Calculated properties

HfTaB<sub>4</sub> in P6/mmm, #191; SevenNet-l3i5 (machine-learned potential); formation energy from the elements -0.9 eV per atom
BaLa<sub>4</sub> in I4/mmm, #139, (101) slab, 11.0 Å thick; r²SCAN+SOC; vacuum work function 2.8 eV
Zr4InN3 in P63/mmc, C substituting for N (site 2 of 2), 1 in 18; r2SCAN meta-GGA; lattice constant a 3.265 Å; c lattice constant 25.60 Å; mean dopant–neighbour distance over the 6 closest atoms 2.275 Å; relative variation of the volume per atom 0.328 %
Ru2Co5 in R-3m; PET-OMat-S (machine-learned potential); formation energy from the elements 0.1 eV per atom
Sr<sub>2</sub>PdCuAs<sub>2</sub> in P-6m2, #187, (11-20) slab, 8.4 Å thick; DFT-LDA; vacuum work function 3.9 eV
Y2RuF2 in I4/mmm, (100) surface, 12.2 Å film; vdW-DF2; vacuum work function 3.6 eV
Ti<sub>9</sub>InGa<sub>2</sub>N<sub>3</sub> in P-3m1, #164; vdW-DF-cx (remark: doubtful: it includes the strain energy of another functional's geometry); formation energy from the elements -1.1 eV per atom
RhNiCuZn in F-43m, #216, (110) slab, 4.1 Å thick; DFT (PBEsol); magnetization M 0.2 μB per atom
Sc3Zn7Ga2 in C2/m, (100) surface, 4.2 Å film; HSEsol (remark: doubtful: it includes the strain energy of another functional's geometry); γ<sub>surf</sub> 1.2 J m-2
Mo<sub>5</sub>S<sub>3</sub>Se<sub>7</sub> in Cm, #8, sheet, 1 ML; rVV10; calculated E<sub>g</sub>^dir 1.454 eV
W<sub>3</sub>SnS<sub>4</sub>Se<sub>4</sub> in Pm, #6, As incorporated on the S sublattice (As<sub>S</sub>) (site 1 of 4), 1 out of 8; r²SCAN+D3(BJ); ΔE<sub>sub</sub> 1.9 eV
Ti3GaC in Pm-3m, neutral Ga interstitial, 40-atom cell, from the pure elements; vdW-DF3-opt2 (remark: doubtful: it includes the strain energy of another functional's geometry); formation energy E<sub>f</sub> 3.5 eV
Mg<sub>2</sub>LaZn<sub>3</sub> in P6/mmm, #191, Cu incorporated on the Mg sublattice (Cu<sub>Mg</sub>), 1 out of 12; HSE06 hybrid DFT; ΔE<sub>sub</sub> -0.1 eV
Sc<sub>4</sub>AgCu<sub>2</sub>Ga in R-3m, #166, (10-10) slab, 6.7 Å thick; N12; DOS near E<sub>F</sub> (about ±0.2 eV) 1.071 states/eV per atom
Cd<sub>2</sub>HgTe<sub>3</sub> in Cmc2<sub>1</sub>, #36, (010) slab, 11.9 Å thick; rev-vdW-DF2; calculated band-gap energy 0.9 eV
Au5In6Sb4 in P1, neutral Au vacancy (site 5 of 5), 30-atom cell, from the pure elements; r²SCAN+D4; formation energy E<sub>f</sub> 1.0 eV